Computed values

Crystal	Symmetry	System	Theory	Remark	Result
SiHCl3* → SiCl3* + H* over Si-terminated Mo3Si(110) in the presence of 3.7 N(CH3)2 per nm²	-	periodic surface cell of 1.35 square nanometres	optB88-vdW//rev-vdW-DF2	the same calculation in rev-vdW-DF2 missed its lab check on clean surfaces' barriers; the layer rearranges into a higher form than its reference, and a lower one may exist; the search may have missed a lower arrangement of the layer; any barrier to entering the layer is left out	energy of the transition state relative to the gas-phase reactant 0.06 eV
a free-standing (001) film of 6 cation layers cut from monoclinic (P21/c) HfO2	-	2×1 cell, bare, doped with 2 Sc for Hf and 1 O vacancy per 53 Å² cell, dopants in the outermost cation layer	LDA on r²SCAN+rVV10 geometries	not checked against measurements	solution energy (taking up bixbyite Sc2O3 and giving off monoclinic HfO2) -0.265 eV per Sc; change on doping in the vacuum-level step (face near the dopants minus far face) -0.27 eV
a-Ru36Mo54N10	-	liquid-quenched, without atomic vibrations	PBEsol + Kubo-Greenwood	the same calculation in r2SCAN missed its lab check on glasses; a learned potential made the glass	residual resistivity 112 μΩ cm
wurtzite ZnO	P63mc	Os on Zn's site, charge +1, spin 3/2, about Cs symmetry, nucleus: O with 3 Zn at 1.95 to 1.97 Å and 1 Os at 2.25 Å, 2.25 Å from the atom with the most spin	r²SCAN on HSE06 geometries	the ground state is unsure	quadrupole coupling eQVzz/h of ¹⁷O 1.48 MHz; net spin on the atom (in its Voronoi cell) 0.171 electrons
diamond cubic Si	-	substitutional Au next to F in an interstitial position, ground-state structure at each charge state q	HSE06	-	change in formation energy at a hydrostatic volume change of -1.5% (charge +1, Fermi level at the valence band top) 141 meV; change in formation energy at a hydrostatic volume change of +1.5% (charge +1, Fermi level at the valence band top) -140 meV; change in formation energy at -1% strain under uniaxial stress along [110] in the most favourable orientation (charge +1, Fermi level at the valence band top) 36 meV; change in formation energy at +1% strain under uniaxial stress along [110] in the most favourable orientation (charge +1, Fermi level at the valence band top) -88 meV
Si3H8* → SiH3SiH2* + SiH3* on Br-precovered, Si-terminated NbSi2(10-12) (6.5 Br/nm²)	-	periodic surface cell of 1.53 square nanometres	optB88-vdW//rev-vdW-DF2	not checked against measurements; the surface itself rearranges; an adsorbed state may be short-lived; the layer rearranges into a higher form than its reference, and a lower one may exist	reaction energy (each species adsorbed separately) -0.07 eV
N dangling bond (two Si back-bonds) carrying added F in the interface region of Si3N4 on polar GaN	-	depth 1.8 Å in a-Si3N4 from interface 2 with the N face (000-1) of GaN	HISS	one site in one model; the site was built around H, so may be tight; a lower structure may be missing; a nearby site is lower; a lower state of another sort isn't counted; not checked against measurements	binding energy (positive if bound) relative to a free F atom (charge 0 before and after) 2.15 eV
fluorinated monoclinic HfO2(001) with 7.6 bridging F per nm², then modified by replacing O with 2 F at 0.9 per nm²	-	recoil ejection of HfF3 from the surface, outward-normal kick to the whole HfF3 group incl. shared ligands, 4 Hf-O and 3 F-Hf bonds to the surface, Hf 2.30 Å below the highest atom, 1.06 nm² cell, 0 K, one trajectory, 23.94 eV recoil, departing fragment = kicked atoms plus ligands that stayed on them, minus any that broke away	r²SCAN molecular dynamics	may be off, as the trajectory didn't conserve energy well	force pulling the departing fragment back (at 109.7 fs) 3.50 eV/Å; force pulling the departing fragment back (at 132.56 fs) 1.93 eV/Å; force pulling the departing fragment back (at 155.92 fs) 3.80 eV/Å; force pulling the departing fragment back (at 183.44 fs) 0.95 eV/Å; force pulling the departing fragment back (at 214.03 fs) 1.34 eV/Å; force pulling the departing fragment back (at 246.94 fs) 0.66 eV/Å
Ir(cyclo[CH2CH2CHCHCH2CHCHCH])(MeCp) adsorbed on Ir(100)	-	-	RPBE//rev-vdW-DF2	the same calculation in rev-vdW-DF2 missed its lab check; an adsorbate's ring lies on the surface, and has nearly left its metal; close to its periodic image, so may depend on the cell's size	formation energy (against Ir(s), CH4(g) and H2(g)) 15.86 eV
monoclinic ZrO2	#14	Ti replacing Zr, spin-1/2 center with charge -1 and roughly C1 symmetry	PBEsol on HSE06 geometries	-	net spin on all the O atoms 0.11 electrons; net spin on all the Ti atoms 0.79 electrons; net spin on all the Zr atoms 0.10 electrons
bare NiAl(110) surface	-	ordered monolayer of the thiol C12H10S (R-SH → RS* + ½ H2, R = biphenyl-4-yl)	rev-vdW-DF2	not checked against measurements; a small difference, which magnifies errors	reaction energy per added molecule (on going from 3.46 to 4.33 per nm², negative if favourable) -2.2 eV
the aqueous cleavage of the Si-O bond of Si(OH)2F-OSiH3 (a cluster model of SiO2) by F⁻	-	2 further explicit waters, etchant at 1 mol/L, associative path	ωB97M-V/SMD//B3LYP-D4	this method missed its lab check; the change with temperature is unreliable	Gibbs energy barrier at 80 °C (largest rise from the reactants or any minimum reached first) 55.0 kJ/mol; log10 of the Eyring rate per bond in s⁻¹ (80 °C, 1 mol/L of etchant) 4.7